First-principles data

r2SCAN+U gives magnesium iron oxide (Mg3FeO4) (Fmmm) an energy above the hull (EAH) of 14 meV per atom and a ρ_calc of 4.18 g/cm³.
r2SCAN meta-GGA gives spinel Cr2CdSe4 (Fd-3m) a mean local plus induced spin moment per Cr atom of 3 μ_B.